Computed values

- β-carborundum, aluminum interstitial: r2SCAN with HSE06 band edges (remark: a lower state may be missing; a further charge may be stable) maximum stable charge state 3 e, lower end of the stable charge-state range 1 e
- 2H-molybdenum(IV) telluride, rhenium-on-molybdenum substitution: DD-RSH-CAM maximum stable charge state 1 e, lower end of the stable charge-state range -1 e
- fluorite calcium difluoride, zirconium-on-calcium substitution: HSE06 hybrid DFT (remark: a further charge may be stable) maximum stable charge state 2 e, lower end of the stable charge-state range 0.00 e
- cubic boron nitride, arsenic-on-nitrogen substitution: r2SCAN with HSE06 band edges maximum stable charge state 2 e, lower end of the stable charge-state range 0.00 e
- A-lanthanum sesquioxide, gold interstitial: DD-RSH-CAM (remark: a further charge may be stable; a lower state may be missing; this method missed its lab check) maximum stable charge state 3 e, lower end of the stable charge-state range -1 e
- ferroelectric orthorhombic hafnium(IV) oxide, barium-on-hafnium substitution: DD-RSH-CAM (remark: a further charge may be stable) maximum stable charge state 0.00 e, lower end of the stable charge-state range -2 e
- zinc-blende AlAs [F-43m], Cl on As's site: HSE06 hybrid DFT maximum stable charge state 2 e, lower end of the stable charge-state range 0.00 e
- F adatom on a freestanding 1T-phase SnSe₂ monolayer: HSE06 hybrid DFT (remark: a further charge may be stable; a charge is only barely stable) highest stable charge state 2 e, lowest accessible stable charge state q -1 e
- B-ditantalum pentoxide, copper interstitial: DD-RSH-CAM (remark: a further charge may be stable; a lower state may be missing; this method missed its lab check) maximum stable charge state 3 e, lower end of the stable charge-state range 0.00 e
- Al3 N4 Y1 [Cm], cobalt-on-yttrium substitution, alloy with ordered site occupancies: DD-RSH-CAM (remark: the carriers may be the host's own; a charge may not be stable; this method missed its lab check) maximum stable charge state 3 e
- GeSi3 [P-4m2], Ta on Ge's site, an ordered alloy: r2SCAN with HSE06 band edges (remark: this method missed its lab check) maximum stable charge state 1 e, lower end of the stable charge-state range -1 e
- tellurantimony (diantimony tritelluride), fluorine-on-tellurium substitution, site 3a, first coordination shell 6 × Sb, average site–Sb distance 3.16 Å: HSE06 hybrid DFT (remark: this method missed its lab check) maximum stable charge state 1 e, lower end of the stable charge-state range -1 e
- tungstenite (tungsten(IV) sulfide) [P6₃/mmc], manganese interstitial: r2SCAN+rVV10 with HSE06 band edges (remark: a lower state may be missing; a further charge may be stable) maximum stable charge state 2 e, lower end of the stable charge-state range 0.00 e
- 1T-HfS2 [P-3m1], Ge on S's site: HSE06 hybrid DFT (remark: a further charge may be stable) maximum stable charge state 4 e
- t-zirconium(IV) oxide, nickel interstitial: HSE06 hybrid DFT (remark: a further charge may be stable; a lower state may be missing; this method missed its lab check) maximum stable charge state 4 e, lower end of the stable charge-state range 0.00 e
- alpha-germanium(II) selenide, sodium-on-germanium substitution: HSE06 hybrid DFT (remark: not checked against measurements) maximum stable charge state 0.00 e, lower end of the stable charge-state range -1 e
- cubic diamond (carbon), titanium substitutional: DD-RSH-CAM (remark: this method missed its lab check) maximum stable charge state 1 e, lower end of the stable charge-state range -1 e
- Ge4 S1 Se3 [P-1], fluorine interstitial, alloy with ordered site occupancies: HSE06 hybrid DFT (remark: a lower state may be missing; this method missed its lab check) maximum stable charge state 1 e, lower end of the stable charge-state range -1 e
- inverse spinel dizinc stannate [P4₁22], yttrium-on-zinc substitution, Wyckoff position 4c, coordinated by 4 O at an average distance of 1.99 Å: DD-RSH-CAM (remark: a further charge may be stable; this method missed its lab check) maximum stable charge state 1 e, lower end of the stable charge-state range 0.00 e
- zinc blende cadmium monosulfide, carbon interstitial: HSE06 hybrid DFT (remark: a lower state may be missing; a charge may not be stable; this method missed its lab check) maximum stable charge state 4 e
- As2Se3 [C2/m], interstitial Cu: r2SCAN+rVV10 with HSE06 band edges (remark: a lower state may be missing; this method missed its lab check) maximum stable charge state 1 e, lower end of the stable charge-state range -1 e
- rhombohedral dibismuth tritelluride [R-3m], chromium interstitial: DD-RSH-CAM (remark: a lower state may be missing; a further charge may be stable; this method missed its lab check) maximum stable charge state 2 e, lower end of the stable charge-state range 0.00 e
- beta-gallium sesquioxide, titanium-on-gallium substitution, Wyckoff letter i, multiplicity 4, bonded to 6 O, mean bond length 2.00 Å: DD-RSH-CAM (remark: a further charge may be stable; this method missed its lab check) maximum stable charge state 1 e, lower end of the stable charge-state range 0.00 e
- Al7 N8 Sc1 [Cm], lanthanum-on-aluminum substitution, ordered-alloy cell, site 2a, N coordination number 4, mean interatomic distance to these N atoms 1.91 Å: r2SCAN with HSE06 band edges maximum stable charge state 1 e
- hafnium zirconate (HfZrO₄) [Cmmm], tungsten interstitial: DD-RSH-CAM (remark: a lower state may be missing; this method missed its lab check) maximum stable charge state 6 e
- 2H-aluminium nitride, tungsten interstitial: r2SCAN with HSE06 band edges (remark: a lower state may be missing; the guest may have taken a host atom's site; a further charge may be stable) maximum stable charge state 5 e
- anatase TiO2 [I41/amd], interstitial Mg: DD-RSH-CAM (remark: a lower state may be missing; a further charge may be stable; this method missed its lab check) maximum stable charge state 2 e, lower end of the stable charge-state range 0.00 e
- ZB indium monoarsenide, sodium interstitial: HSE06 hybrid DFT (remark: a lower state may be missing; this method missed its lab check) maximum stable charge state 1 e, lower end of the stable charge-state range 0.00 e
- α-quartz germanium(IV) oxide, ruthenium interstitial: HSE06 hybrid DFT (remark: a lower state may be missing; a further charge may be stable; a charge may not be stable; the carriers may be the host's own; this method missed its lab check) maximum stable charge state 4 e
- 2H-tungsten(IV) selenide, copper interstitial: HSE06 hybrid DFT (remark: a lower state may be missing; a further charge may be stable; this method missed its lab check) maximum stable charge state 1 e, lower end of the stable charge-state range 0.00 e
- Mo-substitutional Os in freestanding ML 2H-MoS₂: HSE06 hybrid DFT highest stable charge state 2 e, lowest accessible stable charge state q 0.00 e
- alpha-quartz SiO2 [P3221], interstitial C: DD-RSH-CAM (remark: a lower state may be missing; the carriers may be the host's own; a charge may not be stable; this method missed its lab check) maximum stable charge state 4 e